crystal	space group	case	theory	remark	γ_surf [J m⁻²]
AlN	F-43m	(110) surface, 6.2 Å film	DFT (PBE)	doubtful: it includes the strain energy of another functional's geometry	2.28
TiIrSi (010)	Pnma	3.8 Å film	PET-MAD-S 1.6 (machine-learned potential)	-	2.57